AgCdCuGeSTe3 (P1, No. 1) by MACE-MPA-0 (machine-learned potential) -> mixing enthalpy with respect to Cm Cu2CdGeSTe3 and Cm Ag2CdGeSTe3 -1.156 meV atom⁻¹